CoNi₂Cu₅ (Pm, monoclinic), neutral nickel vacancy (next to 1 Co, 7 Cu and 4 Ni), calculated in a cell of 32 atoms by BEEF-vdW → density of states N(E) averaged over approximately E_F ± 0.4 eV 0.776 states/eV per atom, near-E_F spin polarization -48.24 %, total magnetization of the cell 8.947 Bohr magnetons, maximum atom-resolved spin moment 1.723 Bohr magnetons
TiTa₈ (I4/mmm, tetragonal), (100) slab, 14.7 Å thick by PET-MAD-S 1.6 (machine-learned potential) → surface energy σ 2.81 J/m^2
fluorite-type PtAl2 (Fm-3m), Li substituting for Al, 1 in 16 by DFT-PBEsol → density of states N(E) averaged over approximately E_F ± 0.4 eV 0.394 states/eV per atom
BiAlO₃ (Pcca, orthorhombic), (001) slab, 9.8 Å thick by DFT-HSE06 → calculated lowest direct band-gap energy E_dir 3.166 eV
Sn4Se3S (Cm) by mBEEF (remark: doubtful: it includes the strain energy of another functional's geometry) → formation energy referenced to the Cmcm phases of SnSe and SnS 0.387 meV per atom
Cs2MgI4 (I4/mmm), (100) surface, 11.6 Å film by DFT-PBEsol → calculated lowest direct band-gap energy E_dir 3.009 eV
KMgTlSiTe4 (I222), Br substituting for Te, 1 in 16 by r2SCAN+D3(BJ)-ATM → total magnetization of the cell 1 Bohr magnetons, maximum atom-resolved spin moment 0.325 Bohr magnetons
Pb₃SnTe₄ (R3̄m, rhombohedral), selenium-for-tellurium substitution (next to 3 Pb and 3 Sn), 1-in-16 replacement by DFT-r2SCAN → substitutional energy -0.22 eV
La₂RhBi₄ (P4̄m2, tetragonal), lead-for-bismuth substitution (site 2 of 3), 1-in-16 replacement by DFT-HSE06 → density of states N(E) averaged over approximately E_F ± 0.4 eV 0.537 states/eV per atom
Al₈AsP₃Sb₄ (C2, monoclinic) by DFT-HSE06 → directionally averaged hole effective mass (harmonic mean) 0.311 m0, formation energy referenced to the I4̄2d phases of Al₂AsSb and Al₂PSb 1.378 meV per atom
AgCuSn (F-43m) by DFT-HSE06 → calculated band gap 0.00 eV
HfSnO4 (P-421m) by DFT-r2SCAN → cell length a 4.799 Å, cell length c 6.438 Å
rhombohedral BaTiO₃, lead-for-titanium substitution, 1-in-7 replacement by DFT (LDA) (remark: doubtful: it includes the strain energy of another functional's geometry) → substitutional energy 7.37 eV
NiIn₆ (P4/mmm, tetragonal) by DFT-PBEsol → density of states N(E) averaged over approximately E_F ± 0.4 eV 0.492 states/eV per atom
YScGa (P4/nmm, tetragonal), (100) slab, 6.4 Å thick by DFT-PBEsol → work function Φ 3.26 eV
Ti₄Fe₂As₃ (Amm2, orthorhombic), (010) slab, 5.5 Å thick by PBEsol+DMFT → calculated band gap 0.00 eV